[harmonic transition-state theory on r²SCAN+rVV10//rev-vdW-DF2] the reaction SiH3N(CH3)2* → N(CH3)2* + SiH3* on Si-terminated NbSi2(10-12) precovered with 16.3 F per nm², 1.53 nm² cell (remark: the same calculation in rev-vdW-DF2 missed its lab check on clean surfaces' barriers; the layer has a lower arrangement that the search missed; a structure isn't fully relaxed; the surface itself rearranges; the layer rearranges into a higher form than its reference, and a lower one may exist; may include a further rebuilding of the surface; the barrier may be too low, as DFT didn't follow the whole path; may be too fast, as any rise to the separated fragments isn't counted): log₁₀ of the reaction probability per gas-surface collision at 300 °C, without blocking by the layer = -17.6
[harmonic transition-state theory on optB88-vdW//rev-vdW-DF2] reaction Ru(PhEt)(chd)* → Ru(PhEt)* + chd* on Ru(0001) precovered with 7.5 O per nm², 1.59 nm² cell, PhEt: ethylbenzene, chd: 1,3-cyclohexadiene (remark: the same calculation in rev-vdW-DF2 missed its lab check on clean surfaces' barriers; the path may rise further; any barrier to entering the layer is left out; only an estimate, as no saddle converged; may be too fast, as any rise to the separated fragments isn't counted): log₁₀ of the reaction probability per gas-surface collision at 300 °C, without blocking by the layer = -2.7
[harmonic transition-state theory on RPBE//rev-vdW-DF2] SiCl4(ads) → SiCl3(ads) + Cl(ads) on Si-terminated NiSi2(111), PF3-precovered at 1.7 nm⁻², 1.15 nm² surface supercell (remark: any barrier to entering the layer is left out; only an estimate, as no saddle converged; may be too fast, as any rise to the separated fragments isn't counted): log₁₀ of the reaction probability per gas-surface collision at 300 °C, without blocking by the layer = -13.5
[harmonic transition-state theory on rev-vdW-DF2] reaction Al(CH3)2Cl* → Al(CH3)Cl* + CH3* on Al-terminated Al3Ti(110) whose surface already holds 3.6 N(CH3)2 per nm², 1.4 nm² surface supercell (remark: this method missed its lab check on clean surfaces' barriers; the layer rearranges into a higher form than its reference, and a lower one may exist; no saddle, as the path falls straight to the products; may be too fast, as any rise to the separated fragments isn't counted): log₁₀ of the reaction probability per gas-surface collision at 300 °C, without blocking by the layer = -3.8
[harmonic transition-state theory on RPBE//rev-vdW-DF2] the reaction O2* → 2 O* on Rh(211) precovered with 1.7 (EtCp) per nm², 1.78 nm² cell (remark: any barrier to entering the layer is left out): log₁₀ of the reaction probability per gas-surface collision at 300 °C, without blocking by the layer = 0.0
[harmonic transition-state theory on RPBE//rev-vdW-DF2] reaction SiH3Cl* → SiH3* + Cl* on Si-terminated CoSi2(111) precovered with 9.9 Cl per nm², 1.12 nm² surface supercell (remark: the layer has a lower arrangement that the search missed; the saddle has no imaginary mode on a rigid slab; the layer rearranges into a higher form than its reference, and a lower one may exist; may include a further rebuilding of the surface; DFT didn't follow the whole path): log₁₀ of the reaction probability per gas-surface collision at 300 °C, without blocking by the layer = -52.4
[harmonic transition-state theory on optB88-vdW//rev-vdW-DF2] elementary step SiH(CH3)3* → Si(CH3)3* + H* on Br-covered Mo(110) with 5.3 preadsorbed Br atoms per nm², 1.12 nm² surface supercell (remark: the same calculation in rev-vdW-DF2 missed its lab check on clean surfaces' barriers; the layer rearranges into a higher form than its reference, and a lower one may exist; any barrier to entering the layer is left out; may be too fast, as any rise to the separated fragments isn't counted): log₁₀ of the reaction probability per gas-surface collision at 300 °C, without blocking by the layer = -2.3
[harmonic transition-state theory on r²SCAN+rVV10//rev-vdW-DF2] reaction Ir(EtCp)(cod)* → Ir(cyclo[C(CHCH3)CHCHCHCH])(cod)* + H* on Ir(211) precovered with 1.1 (EtCp) per nm², 1.82 nm² cell, cod: 1,5-cyclooctadiene (remark: the same calculation in rev-vdW-DF2 missed its lab check on clean surfaces' barriers; the layer rearranges into a higher form than its reference, and a lower one may exist; the search may have missed a lower arrangement of the layer; any barrier to entering the layer is left out; may be too fast, as any rise to the separated fragments isn't counted): log₁₀ of the reaction probability per gas-surface collision at 300 °C, without blocking by the layer = 0.0
[harmonic transition-state theory on rev-vdW-DF2] elementary step Si3H8* → SiH3SiHSiH3* + H* on the Co/Si-terminated CoSi(100) surface precovered by 3.2 Me-amd nm⁻², 1.56 nm² cell, Me-amd: N,N'-dimethylacetamidinate (remark: this method missed its lab check on clean surfaces' barriers; the layer has a lower arrangement that the search missed; the barrier may be far too high, as the path may not begin at the reactant's lowest pose): log₁₀ of the reaction probability per gas-surface collision at 300 °C, without blocking by the layer = -10.1
[harmonic transition-state theory on RPBE//rev-vdW-DF2] reaction MoH2Cp2* → MoHCp2* + H* on Si-terminated tetragonal MoSi2(112) precovered with 3.0 (Cp) per nm², 1.65 nm² surface supercell (remark: the search may have missed a lower arrangement of the layer; any barrier to entering the layer is left out; may be too fast, as any rise to the separated fragments isn't counted): log₁₀ of the reaction probability per gas-surface collision at 300 °C, without blocking by the layer = -25.1
[harmonic transition-state theory on rev-vdW-DF2] the reaction Ru(chd)(CO)3* → Ru(cyclo[CH2CHCHCHCHCH])(CO)3* + H* on Al-terminated RuAl(100) precovered with 1.2 chd per nm², 1.61 nm² cell, chd: 1,3-cyclohexadiene (remark: this method missed its lab check on clean surfaces' barriers; any barrier to entering the layer is left out; may be too fast, as any rise to the separated fragments isn't counted): log₁₀ of the reaction probability per gas-surface collision at 300 °C, without blocking by the layer = -3.5
[harmonic transition-state theory on RPBE//rev-vdW-DF2] reaction Ni(tmeda)Cl2* → NiCl2* + tmeda* on Al/Ni-terminated NiAl(110) precovered with 11.0 H per nm², 1.64 nm² cell, tmeda: tetramethylethylenediamine (remark: any barrier to entering the layer is left out; only an estimate, as no saddle converged; may be too fast, as any rise to the separated fragments isn't counted; may be bound too weakly, as this method favours another spin): log₁₀ of the reaction probability per gas-surface collision at 300 °C, without blocking by the layer = -8.5
[harmonic transition-state theory on r²SCAN+rVV10//rev-vdW-DF2] the reaction SiI3N(C(CH3)(NCH3))(CH3)* → Me-amd* + SiI3* on Ni/Si-terminated NiSi(010) (axes b < a < c), Me-amd: N,N'-dimethylacetamidinate (remark: the same calculation in rev-vdW-DF2 missed its lab check on barriers; the path may rise further; only an estimate, as no saddle converged; further bonds break past the saddle): log10 of the reactive sticking coefficient at 300 °C = 0.0
[harmonic transition-state theory on rev-vdW-DF2] reaction Cu(hfac)(vtms)* → Cu(CF3C(O)CC(CF3)O)(vtms)* + H* on Al-terminated θ-CuAl2(001) precovered with 13.7 H per nm², 1.83 nm² cell, hfac: hexafluoroacetylacetonate, vtms: vinyltrimethylsilane, SiC5H12 (remark: this method missed its lab check on clean surfaces' barriers; the barrier may be far too high, as the path may not begin at the reactant's lowest pose; the surface itself rearranges; the layer rearranges into a higher form than its reference, and a lower one may exist; may include a further rebuilding of the surface; may be too fast, as any rise to the separated fragments isn't counted): log₁₀ of the reaction probability per gas-surface collision at 300 °C, without blocking by the layer = -9.3
[harmonic transition-state theory on RPBE//rev-vdW-DF2] reaction HF* → F* + H* on Si-terminated tetragonal WSi2(112) precovered with 16.9 F per nm², 1.24 nm² surface supercell (remark: the layer has a lower arrangement that the search missed; the surface itself rearranges; may include a further rebuilding of the surface): log₁₀ of the reaction probability per gas-surface collision at 300 °C, without blocking by the layer = -14.9
[harmonic transition-state theory on rev-vdW-DF2] reaction SiH2Cl2* → SiH2Cl* + Cl* on Si-terminated PtSi(011) (axes b < a < c) precovered with 6.3 Cl per nm², 1.58 nm² surface supercell (remark: this method missed its lab check on clean surfaces' barriers; the barrier may be too high, as the path starts above the reactants' lowest state; the surface itself rearranges; the layer rearranges into a higher form than its reference, and a lower one may exist): log₁₀ of the reaction probability per gas-surface collision at 300 °C, without blocking by the layer = -21.1